DFT results

rutile MgF<sub>2</sub>, (101) face, top layer F, then Mg by DFT-r2SCAN → outer atoms move out from slab middle (F) -0.05 Å
triclinic In(SeO<sub>3</sub>)(OH) (#2), O interstitial by r2SCAN with HSE06 band edges (remark: further charges may be stable) → transition level above valence band (0/-2) 3.48 eV, transition level below conduction band (0/-2) 1.69 eV
orthorhombic intermetallic Ca<sub>2</sub>LaRh (#63), (001) face, top layer Ca, then LaRh by DFT-r2SCAN → work function 2.57 eV
monoclinic strontium zinc bismuth phosphide Sr<sub>2</sub>ZnBiP (#11), P on the Bi site, at the allowed chemical potentials that minimize its formation energy by r2SCAN+rVV10 with HSE06 band edges → formation energy with Fermi level at valence band top (charge 0) 0.49 eV
tetragonal ordered BeSe<sub>0.5</sub>S<sub>0.5</sub> (#122), S monovacancy, at the allowed chemical potentials that minimize its formation energy by r2SCAN with HSE06 band edges (remark: further charges may be stable) → formation energy with Fermi level at valence band top (charge +2) -0.84 eV, formation energy with Fermi level at valence band top (charge +1) 1.06 eV, formation energy with Fermi level at valence band top (charge 0) 3.01 eV
beta-BiF<sub>3</sub>, (010) face, top layer F, then BiF by DFT-r2SCAN → surface energy 0.53 J/m2
aluminum nitride AlN, migration of the Mg<sub>Al</sub>–V<sub>Al</sub> pair, charge state -4 by RPA+ on HSE06's orbitals (remark: The guest and the vacancy have formal charges of one sign, so they may repel, and be kept together only by the definition; this method missed its lab check) → migration barrier (within the (0 0 1) plane) 2.35 eV
monoclinic BaW<sub>2</sub>TeO<sub>9</sub> (#4), substitutional F impurity at the O site, 2a site (0.01, 0.14, 0.7), most favorable growth conditions for the defect by r2SCAN with HSE06 band edges → formation energy with Fermi level in mid gap 0.24 eV